cyclo[C(CCH2)CHCH(O)CHCHCH]* + * → cyclo[C(CCH)CHCH(O)CHCHCH]* + H* over Mo(111)
functional: rev-vdW-DF2
remark: this method missed its lab check
energy barrier for the surface reaction from the adsorbed initial state: 0.43 eV

reaction Al(N(CH3)2)2(Cp)* → Al(N(CH3)2)(Cp)* + N(CH3)2* on Al-terminated Al3Ta(110)
functional: optB88-vdW//rev-vdW-DF2
remark: the same calculation in rev-vdW-DF2 missed its lab check
energy barrier for the surface reaction from the adsorbed initial state: 0.60 eV
transition-state energy relative to the gas-phase reactant: -2.47 eV

loss of one H atom from adsorbed CH2CHCHCO to the Ru(0001) surface, leaving CHCHCHCO* and H*
functional: rev-vdW-DF2
remark: this method missed its lab check
energy barrier for the surface reaction from the adsorbed initial state: 0.39 eV
transition-state energy relative to the gas-phase reactant: -2.95 eV

the reaction CH3NCH* → CH2NCH* + H* on Al-terminated θ-CuAl2(001)
functional: optB88-vdW//rev-vdW-DF2
remark: the same calculation in rev-vdW-DF2 missed its lab check
energy barrier for the surface reaction from the adsorbed initial state: 0.86 eV

reaction Ir(EtCp)(cod)* → Ir(EtCp)* + cod* on Ir(111) precovered with 5.0 O per nm², 1.61 nm² cell, cod: 1,5-cyclooctadiene
functional: rev-vdW-DF2
remark: this method missed its lab check on clean surfaces' barriers; the barrier may be too high, as the path starts above the reactants' lowest state; DFT didn't follow the whole path
energy barrier for the surface reaction from the adsorbed initial state: 1.81 eV

bond scission in adsorbed TiBr3 yielding TiBr2* + Br* on the Si/Ti-terminated (131) plane of the C54 polymorph of TiSi2 (Miller indices for a < b < c)
functional: optB88-vdW//rev-vdW-DF2
remark: the same calculation in rev-vdW-DF2 missed its lab check
energy barrier for the surface reaction from the adsorbed initial state: 0.54 eV

dissociation of adsorbed AlBr2I into AlBrI* and Br* on Al-terminated Al3Ti(110)
functional: r2SCAN+rVV10//rev-vdW-DF2
remark: the same calculation in rev-vdW-DF2 missed its lab check
energy barrier for the surface reaction from the adsorbed initial state: 0.10 eV
transition-state energy relative to the gas-phase reactant: -2.24 eV

the reaction Rh(acac)(cod)* → Rh(cyclo[CH2CH2CHCHCH2CHCHCH])(acac)* + H* on Rh(111) precovered with 1.3 acac per nm², 1.57 nm² cell, acac: acetylacetonate, cod: 1,5-cyclooctadiene
functional: rev-vdW-DF2
remark: this method missed its lab check on clean surfaces' barriers
energy barrier for the surface reaction from the adsorbed initial state: 0.80 eV
coverage-induced shift of the transition-state energy from its clean-surface value, both relative to the gas phase: 0.38 eV